With Tersoff (force field), we obtain for zinc-blende gallium nitride (F-43m, no. 216) (biaxial ε$_{∥}$ = -1.2%, (110) plane) a lowest q = 0 optical phonon frequency ν$_{opt}$ (minus sign if imaginary) of 800.7 cm^-1. Calculations on B3 zinc oxide (-1.5% [111] uniaxial strain) with DFT-PBEsol yield a lowest q = 0 optical phonon frequency ν$_{opt}$ (minus sign if imaginary) of 387.9 cm^-1. With SevenNet-0 (machine-learned potential), we obtain for Zr4CN (P2/c) a lowest q = 0 optical phonon frequency ν$_{opt}$ (minus sign if imaginary) of 75.15 cm^-1. Calculations on HfSnNO (R3m) with MACE-MPA-0 (machine-learned potential) yield a lowest q = 0 optical phonon frequency ν$_{opt}$ (minus sign if imaginary) of -67.16 cm^-1. Calculations on TiAsCl (P3m1, no. 156) (biaxial ε$_{∥}$ = +1%, (0001) plane) with optB88-vdW yield a lowest q = 0 optical phonon frequency ν$_{opt}$ (minus sign if imaginary) of 121.1 cm^-1. Calculations on In$_{3}$SbP$_{2}$ (Cc, no. 9) with MACE-MPA-0+D3(BJ) (machine-learned potential) yield a lowest q = 0 optical phonon frequency ν$_{opt}$ (minus sign if imaginary) of 43.20 cm^-1. Calculations on PdCoOS (R3m) with SevenNet-l3i5 (machine-learned potential) yield a lowest q = 0 optical phonon frequency ν$_{opt}$ (minus sign if imaginary) of 69.68 cm^-1. Calculations on ordered AlAs$_{0.75}$Sb$_{0.25}$ (Cm, no. 8) with GFN1-xTB (tight binding) yield a lowest q = 0 optical phonon frequency ν$_{opt}$ (minus sign if imaginary) of -27.61 cm^-1. With MACE-MPA-0 (machine-learned potential), we obtain for Al$_{5}$Ni$_{2}$IrRu$_{2}$ (P4mm, no. 99) a lowest q = 0 optical phonon frequency ν$_{opt}$ (minus sign if imaginary) of 71.61 cm^-1. Calculations on lonsdaleite germanium (biaxial ε$_{∥}$ = -1.6%, (10-10) plane) with optB86b-vdW (remark: doubtful: the k-mesh, or the interpolation on it, may be too coarse) yield a lowest q = 0 optical phonon frequency ν$_{opt}$ (minus sign if imaginary) of 41.97 cm^-1. With DFT (r2SCAN), we obtain for Li2SnF6 (P-31m) (-0.5% uniaxial strain along [11-20]) a lowest q = 0 optical phonon frequency ν$_{opt}$ (minus sign if imaginary) of 176.8 cm^-1, an average high-frequency dielectric constant of 2.172 and a polarization-averaged long-wavelength refractive index of 1.474. Calculations on ordered AlP$_{0.5}$Sb$_{0.5}$ (P3m1, no. 156) (-1.5% [11-20] uniaxial strain) with DFT-PBEsol yield a lowest q = 0 optical phonon frequency ν$_{opt}$ (minus sign if imaginary) of 61.57 cm^-1. Calculations on ordered Ge$_{0.375}$Si$_{0.625}$ (Cmm2, no. 35) (-1.6% [010] uniaxial strain) with DFT (r2SCAN) yield a lowest q = 0 optical phonon frequency ν$_{opt}$ (minus sign if imaginary) of 97.77 cm^-1. With DFT-PBEsol, we obtain for GaAlP2 (P3m1) a lowest q = 0 optical phonon frequency ν$_{opt}$ (minus sign if imaginary) of 86.76 cm^-1, an average high-frequency dielectric constant of 9.464 and a polarization-averaged long-wavelength refractive index of 3.076. Calculations on ordered In$_{0.5}$Ga$_{0.25}$Al$_{0.25}$As (P-4m2, no. 115) with DFT (r2SCAN) yield a lowest q = 0 optical phonon frequency ν$_{opt}$ (minus sign if imaginary) of 53.77 cm^-1. With PET-MAD-S 1.6 (machine-learned potential), we obtain for NbWO$_{4}$ (Cmmm, no. 65) (biaxial ε$_{∥}$ = +4.5%, (001) plane) a lowest q = 0 optical phonon frequency ν$_{opt}$ (minus sign if imaginary) of 157.7 cm^-1.